Sr<sub>2</sub>Ce<sub>2</sub>O<sub>5</sub> (space group Pbam, no. 55)
functional: r²SCAN
rigidity modulus: 41 GPa
E-modulus: 108 GPa